DFT results

LiSi₂N₃ (010) surface (Cmc2₁) by r2SCAN meta-GGA → γ_surf 2.12 J/m^2
Hf₅Te₄ (120) surface (I4/m) by r2SCAN meta-GGA → γ_surf 0.69 J/m^2
theta-dinickel silicide (0001) surface (P6₃/mmc), nonmagnetic calculation by r2SCAN meta-GGA → γ_surf 1.93 J/m^2
MnCo₆Al₅ (010) surface (Cmmm) by r2SCAN meta-GGA → γ_surf 2.11 J/m^2
HgInAsSe (01-15) surface (R3m) by r²SCAN+rVV10 → γ_surf 0.61 J/m^2
Te17Se12 (P1), (10-1) surface by r²SCAN+rVV10 → γ_surf 0.19 J/m^2
Ti₃SnO (111) surface (Pm-3m) by r2SCAN meta-GGA → γ_surf 1.22 J/m^2
Mg₂ZnS₃ (101) surface (Cc) by r2SCAN meta-GGA → γ_surf 0.63 J/m^2
LaAl (111) surface (Cmcm) by r2SCAN meta-GGA → γ_surf 1.05 J/m^2
Hg₃Te₂S (10-10) surface (P3m1) by r²SCAN+rVV10 → γ_surf 0.25 J/m^2
Nb₈Mn (210) surface (I4/mmm) by r2SCAN meta-GGA → γ_surf 2.44 J/m^2
Zr₄NbTe₄ (110) surface (I4/m) by r²SCAN+rVV10 → γ_surf 0.60 J/m^2
Y₃CuGeSe₇ (10-12) surface (P6₃) by r2SCAN meta-GGA → γ_surf 0.61 J/m^2
TaB (tantalum monoboride) (Cmcm), (041) slab by r2SCAN meta-GGA → γ_surf 3.65 J/m^2
Lu₃AlO₆ (0001) surface (R-3) by r2SCAN meta-GGA → γ_surf 1.67 J/m^2
Y2Se3 (Fddd), (102) surface by r2SCAN meta-GGA → γ_surf 0.60 J/m^2
Sr3(BO3)2 (R-3c), (01-15) surface by r2SCAN meta-GGA → γ_surf 0.80 J/m^2
LiCuTe (331) surface (F-43m) by r2SCAN meta-GGA → γ_surf 0.58 J/m^2
LiAuSe₂ (20-1) surface (C2/m) by r²SCAN+rVV10 → γ_surf 0.41 J/m^2
Ta (tantalum metal) (Im-3m), (110) slab by r2SCAN meta-GGA → γ_surf 2.57 J/m^2; vs measured: Ta (Im-3m): mean surface energy = 2.5 J/m² (solid at melting point)
SrAl₂As₂O₇ (10-14) surface (R-3) by r2SCAN meta-GGA → γ_surf 0.96 J/m^2
Ti4Cu2O (Fd-3m), (100) surface by r2SCAN meta-GGA → γ_surf 2.20 J/m^2
FeCrO₃ (01-12) surface (R3c) by r2SCAN meta-GGA (remark: may be polar) → γ_surf 1.47 J/m^2
Ba₂TeF₂ (102) surface (I4/mmm) by r2SCAN meta-GGA → γ_surf 0.48 J/m^2